DFT results

According to one-shot HSE06 on r²SCAN+rVV10 orbitals and geometries, a freestanding (001)-oriented ZrO2 thin film 6 cation layers thick, cut from the ferroelectric orthorhombic Pca2_1 phase (polar axis ∥ c, HF coverage of 2 per 27 Å² cell on each face, face signs from as-cut P) (remark: not checked against measurements; the film left that phase as it relaxed, and what it became depends on the search; rough, as the bare film leaves this phase) has an energy change from the bare film (per HF taken up, negative if favorable) of -2.115 eV.
According to r²SCAN on r²SCAN+rVV10 geometries, a free-standing (100) film of 8 cation layers cut from tetragonal (P42/nmc) HfO2 (indexed on a 3.6 × 3.6 × 5.2 Å cell, with 3 × (O replaced by NH) on each face per 37 Å² cell) (remark: not checked against measurements; it may have no barrier to the lower form; rough, as the bare film leaves this phase; only metastable) has an energy change from the bare film (per O replaced by NH, taking up NH3 and giving off H2O, negative if favorable) of 1.168 eV.
At the HSE06 on r²SCAN+rVV10 geometries level, a freestanding (011)-oriented Hf0.5Zr0.5O2 thin film 8 cation layers thick, cut from the ferroelectric orthorhombic Pca2_1 phase (polar c axis, alternating Hf/Zr planes, 3 × (O → NH) per 37 Å² surface cell on each side) (remark: not checked against measurements; includes the effect of the field from its faces' net charge; it may have no barrier to the lower form; rough, as the bare film leaves this phase; only metastable) shows an energy change from the bare film (per O replaced by NH, taking up NH3 and giving off H2O, negative if favorable) of 1.260 eV.